Simulation summary

Q: What does transition-state theory on HSE06-D3(BJ)//r2SCAN+rVV10 give for the reaction Ru(tmm)(CO)3 → Ru(tmm)(CO)2* + CO (Ru(tmm)(CO)3 = tricarbonyl(trimethylenemethane)ruthenium) at a full inhibitor layer of aniline (bound by aniline → aniline*; 3.3 per nm²) on a-HfO2 (F coverage: 6.7 nm⁻²) (in-plane cell area 1.19 nm², pressure of the gas 10 Pa) (remark: not checked against measurements; from a constrained structure, not a true saddle; one patch of a glass that a learned potential made; the slab has a lower form; with estimated vibrations)?
A: The Arrhenius activation energy of the reaction from the adsorbed state at 250 °C is 2.58 eV, the log10[k(250 °C)/s⁻¹] for the adsorbed precursor state reacting is -12.2, the log10 of the backward rate constant (s⁻¹) at 250 °C is 6.3 and the log10 of the reaction probability at 250 °C is -24.8.